compound  symmetry  system  functional  result
AsCaO6Ta  P-31c, no. 163  for T = 300 K  DFT (r2SCAN)  lattice thermal conductivity along the a axis within a single 100 nm grain 4.8 W m-1 K-1; κL along b in a single 100 nm grain 4.8 W m-1 K-1; intragranular κ_lat along the c axis (grain size 100 nm) 2.3 W m-1 K-1
Cu3SeTaTe3  R3m, no. 160  electron carriers  HSE06 + spin-orbit coupling  thermopower at 600 K for a doping level of 1e+18 cm⁻³ -699 μV K⁻¹; thermopower at 600 K for a doping level of 1e+19 cm⁻³ -501 μV K⁻¹; thermopower at 600 K for a doping level of 1e+20 cm⁻³ -303 μV K⁻¹; thermopower at 600 K for a doping level of 1e+21 cm⁻³ -115 μV K⁻¹
Cu3Fe4O24V6  P1, no. 1  -  r2SCAN+U and HSE06  highest polar longitudinal optical phonon frequency 1032 1/cm
O5Se2Ti2Y2  I4/mmm, no. 139  -  DFT (r2SCAN)  Ti–O nearest-neighbor distance 1.80 Å; Y–O nearest-neighbor distance 2.42 Å; Y–Se nearest-neighbor distance 2.90 Å